PET-OMat-S (machine-learned potential) run on HfMoSi (space group Pnma) finished: volume = 17 Å³/atom
PBEsol run on c-Si(001) surface, H-terminated 5.4 Å slab finished: ionization energy = 5.4 eV